{"formula": "amorphous gallium tin zinc oxide (Ga:Sn:Zn = 1:2:4 in atomic ratio) with interstitial hydrogen", "case": "averaged over sites", "xc": "DFT-HSE06", "remark": "a learned potential made the glass; not checked against measurements", "lowest single-hop barrier (charge +1, the proton moves to another O) [eV]": 0.74, "lowest single-hop barrier (charge -1, H moves among the metals) [eV]": 0.84}
{"formula": "magnesia", "case": "(Va_O + Ti_Mg) complex, charge -1, spin 3/2, about C4v symmetry, nucleus: Mg with 5 O at 2.11 to 2.15 Å, 2.81 Å from the atom with the most spin, mean of 4 alike", "xc": "DFT-HSE06", "remark": "the isotropic part lacks core polarization", "principal ²⁵Mg hyperfine value (smallest in size) [MHz]": -6.87, "principal ²⁵Mg hyperfine value (middle in size) [MHz]": -7.07, "principal ²⁵Mg hyperfine value (largest in size) [MHz]": -8.94}
{"formula": "low-density amorphous InGaZnO4 (5.24 g/cm³)", "case": "Ga atom (bonded to 4 O; 2.78 Å from the defect) at an O vacancy with one H 2.5 Å away (charge -1; as H on metal; the missing O was bonded to 2 In and 2 Zn; the metals nearest to the vacant site are In at 1.7 Å, Zn at 1.8 Å, In at 2.1 Å, Zn at 2.3 Å and Ga at 3.4 Å)", "xc": "DFT-r2SCAN", "remark": "such values missed their lab check; a learned potential made the glass; it may ionize in a larger cell; metals trap two of the electrons, and in HSE06 such forms are almost never as stable as charge +1", "quadrupole coupling C_Q of ⁷¹Ga [MHz]": 25.5, "field-gradient asymmetry η": 0.86}
{"formula": "polar Pca2₁ phase of Hf0.5Zr0.5O2 with 3.12 cat.% Zn and compensating vacancies on 1.56% of O sites", "case": "(001) thin film, in-plane biaxial strain -2%, one Zr16Hf15ZnO63 quasirandom supercell, homogeneous ferroelectric switching with the path passing through the tetragonal polymorph", "xc": "r2SCAN+rVV10", "remark": "not checked against measurements", "switching barrier [meV per formula unit]": 51.3, "energy of the reversed state relative to the start, with the dopants left in place [meV per formula unit]": 13.2, "spontaneous polarization (half the charge switched along c) [μC/cm²]": 55.7}
{"formula": "substitutional Mg on the Si site 2.3 Å below the Mo/Si-terminated (110) surface of tetragonal MoSi2", "xc": "rev-vdW-DF2", "remark": "this method missed its lab check on pure metals", "substitution energy (Mg taken from solid Mg, Si returned to solid Si) [eV]": 1.53, "segregation energy (from the like site 4.5 Å deep, negative if this site is favored) [eV]": 0.08}
{"formula": "the transition state of the gas-phase ligand exchange SiHCl(CH2CH3)2 + Zn(C2H5)2 → SiH(CH2CH3)3 + Zn(C2H5)Cl", "case": "singlet path", "xc": "ωB97X-D3(BJ)", "Si-Cl distance (breaking bond) [Å]": 2.30, "Si-Cl Mayer bond order (breaking bond)": 0.71, "Zn-C distance (breaking bond) [Å]": 2.04, "Zn-C Mayer bond order (breaking bond)": 0.70, "Si-C distance (forming bond) [Å]": 2.47, "Si-C Mayer bond order (forming bond)": 0.37}
{"formula": "V2AlC", "sg": "P63/mmc", "case": "Zr migration by the vacancy mechanism, on Al's site, paired with a vacancy of Al", "xc": "DFT-r2SCAN", "remark": "this method missed its lab check; an upper bound; diffusion in real samples may be far faster", "activation energy of diffusion with equilibrium vacancies (against bulk Al) [eV]": 3.87}
{"formula": "third stable intermediate for F⁻ attack breaking the Si-Ge bond in water, SiH2(GeH3)-GeH3 cluster representing SiGe", "case": "2 further explicit waters, etchant at 1 mol/L, associative path; at this point: with the bond broken and a new group on the center", "xc": "B3LYP-D4/C-PCM", "Si-Ge distance (bond to the leaving group) [Å]": 4.263}
{"formula": "monoclinic HfO2", "sg": "P21/c", "case": "interstitial H next to interstitial O, net spin 1 μB at charge -2 and 0 μB at charge -3, in a metastable form at charge -2", "xc": "HISS + one-dimensional multiphonon theory with HSE06 coupling", "remark": "one charge is never the lowest (negative U); the pair isn't bound at some charges; the host also self-traps holes; from an extrapolated curve; other routes probably dominate; such values missed their lab check badly, and real capture can be far faster", "direct multiphonon capture cross-section at 300 K (hole capture at charge -3) [cm²]": 5.6e-20}
{"formula": "In in place of one Ti atom 4.6 Å below the Si/Ti-terminated C54-TiSi2(131) surface", "case": "axes a < b < c", "xc": "rev-vdW-DF2", "remark": "this method missed its lab check on pure metals", "substitution energy (In taken from gaseous InH3 minus 3/2 H2, Ti returned to solid Ti) [eV]": 1.67}
{"formula": "Pt(CH2CHCH2)2 adsorbed on Si-terminated PtSi(011) (axes b < a < c) precovered with 5.7 I per nm²", "case": "slab cell with a surface area of 1.58 nm²", "xc": "rev-vdW-DF2", "remark": "the surface itself rearranges; the layer rearranges into a higher form than its reference, and a lower one may exist; an adsorbed state may be short-lived", "net Bader charge on the adsorbate [e]": -1.39, "work function change on adsorption [eV]": -0.26, "highest harmonic wavenumber of the adsorbate [cm-1]": 3114}
{"formula": "solid Fe(C13H9)(C5H5) (C13H9 has SMILES c1ccc2c(c1)cc1cccc[c-]12)", "case": "molecular crystal, space group Cmc21, 2 formula units per primitive cell", "xc": "rev-vdW-DF2", "density [g/cm³]": 1.498, "shortest lattice constant [Å]": 8.932, "middle lattice constant [Å]": 9.477, "longest lattice constant [Å]": 14.991, "lowest optical phonon wavenumber at Γ [cm-1]": 44}